Computed values

At the rev-vdW-DF2//r2SCAN+rVV10 level, the reaction C2H4(g) → C2H4* (addition to dangling bonds; one C atom bonds to each site) at two neighbouring rebonded atoms at a step's foot (bare Si and bare Si) on bare Si(001)-(2×1) surface with rebonded SB steps (surface cell area 4.73 nm²) (remark: not checked against measurements; the steps were kept buckled, though a level form with spins is lower in some methods) shows an adsorption energy before reaction (negative if bound) of -0.71 eV.
According to r2SCAN+rVV10//rev-vdW-DF2, the reaction MoO2Cl2* → MoOCl2* + O* on Mo/Si-terminated tetragonal MoSi2(110) (remark: this method puts whole depositions too far uphill) has a reaction energy (each species adsorbed separately) of -0.39 eV.
According to r2SCAN+rVV10, La/Ta co-substituted Pca2₁ ZrO2 (La on 6.25% of cation sites, Ta on 6.25% of cation sites) (stress-free, Zr28La2Ta2O64 SQS supercell, one configuration) has a density of 6.349 g/cm³ and an effective polar phonon frequency of 290 cm-1.
According to r2SCAN meta-GGA, an In atom (bonded to 6 O; 3.47 Å from the defect) at an O vacancy holding one H (charge -1; as H on metal; the missing O was bonded to 3 In and 1 Zn; nearest metals In at 1.7 Å, In at 2.0 Å, In at 2.3 Å, In at 3.5 Å and In at 3.9 Å) in amorphous In-Ga-Zn oxide (In:Ga:Zn = 10:1:1) (remark: such values missed their lab check, which had only other elements; a learned potential made the glass; it may ionize in a larger cell; metals trap two of the electrons, and in HSE06 such forms are almost never as stable as charge +1; the sign means little, as η is near 1) has a quadrupole coupling C_Q of ¹¹⁵In of 232 MHz and a field-gradient asymmetry η of 0.96.